r²SCAN+rVV10 run on P6/mmm LaZn5 (11-21) on top of Fm-3m ZrN (100) finished: W_sep = 1.59 J/m^2, minimum interfacial distance = 2.11 Å, work function of LaZn5 minus that of ZrN = 1.73 eV
r²SCAN+rVV10 with HSE06 band edges run on I4/mmm Sr3Ti2O7 (001)/Fd-3m Ge (110) heterostructure, lattice match 2 finished: valence band offset (Sr3Ti2O7 relative to Ge) = -3.39 eV, conduction band offset (Sr3Ti2O7 relative to Ge) = -0.612 eV
r²SCAN+rVV10 with HSE06 band edges run on bilayer with SrFI on top of PtSTe finished: conduction band offset (SrFI relative to PtSTe) = 1.90 eV
r²SCAN+rVV10 run on Fm-3m ZrN (100) on top of Cmcm ZrSi2 (010) finished: minimum interfacial distance = 2.83 Å, work function of ZrN minus that of ZrSi2 = -3.32 eV